DFT results

Compound	Case	Theory	Remark	Result
amorphous InGaZnO4	In atom (bonded to 5 O; to 6 O without the defect; 3.76 Å from the defect) at interstitial H (charge +1; as a hydroxyl; nearest metals Ga at 2.4 Å, In at 2.6 Å, Ga at 2.8 Å, Ga at 2.9 Å and Zn at 3.0 Å)	r2SCAN meta-GGA	not checked against measurements; a learned potential made the glass; includes a lasting rearrangement of the glass; without the cell's charged background, about 0.2 eV higher per unit of positive charge; with the core hole its sign may differ	In 1s binding energy shift without final-state effects, relative to the In average in the defect-free film -0.11 eV; initial-state ΔBE(In 1s) vs. the same atom without the defect 0.08 eV
Ru atom inserted into amorphous La2O3	charge +2, mean over cells	DD-PBE0 on r2SCAN geometries	not checked against measurements; a learned potential made the glass; a lower path may be missing; a saddle is unconfirmed; may be too low, as a lower state was found	activation barrier for moving 10 Å from the ground-state site 5.55 eV
theta-Al2O3	diffusion of interstitial magnesium, path: the lowest for long-range travel along one line, charge +2	r2SCAN meta-GGA	not checked against measurements	migration barrier 0.51 eV
gaseous VO(OMe)3	name: trimethoxooxovanadium	ωB97X-D3(BJ)	-	net Hirshfeld charge on the V atom 0.62 e; Hirshfeld charge of the monatomic O ligand on the V center -0.31 e; Hirshfeld partial charge of each methoxide ligand -0.11 e
TiO2 in the rutile structure	(110) film at +2% biaxial strain, space group Ima2, the ideal rutile cell's axes a ≤ b	DFT-LDA	not checked against measurements; functionals disagree on how polar it is; undoped rutile TiO2 comes out much too soft	average Ti polar off-centering along a 0.000 angstrom; mean Ti polar displacement ⟨u_b⟩ 0.000 angstrom; average polar shift of Ti in the c direction 0.015 angstrom
Ba-doped rutile TiO2 with 2 Ba replacing Ti and 2 O vacancies per 8 formula units	lowest arrangement found, stress-free, space group Ima2, the ideal rutile cell's axes a ≤ b, single domain at 0 K and fixed strain	DFT (PBEsol)	the same calculation in r2SCAN+rVV10 missed its lab check; the rutile cell is probably only metastable; the rutile cell is partly reconstructed; functionals give different space groups; undoped rutile TiO2 comes out much too soft	effective dielectric constant along the c axis over a ±1 MV/cm field range 20.8; induced polarization P_ind at E = 1 MV/cm (along c, stiffer polarity) 1.75 μC/cm²; stored energy density at 1 MV/cm along c (stiffer field polarity) 0.86 J/cm³; electric polarisation induced by a 1 MV/cm field in the more polarisable sense of the c axis 1.76 μC/cm²; U_stored (E = 1 MV/cm, E ∥ c, softer polarity) 0.88 J/cm³
gas-phase dissociative ionization e⁻ + SiF3(OiPr) → SiF3⁺ + OiPr + 2 e⁻	-	B2GP-PLYP-D3(BJ)//ωB97X-D3(BJ)	not checked against measurements	reaction threshold energy from thermochemistry at 0 K 14.58 eV
C on O's site in a stack of orthorhombic Hf0.5Zr0.5O2 between TiN(111) electrodes	1.4 Å from the electrode's outer plane at interface 1, at a site bonded to 3 Ti + 1 Zr, 6.3×10¹³ per cm²	LAK	one site in one model; the defect moves or rebonds away from this site	Bader electrons gained by the electrode from the defect -0.41; Bader charge of the C atom -2.15 e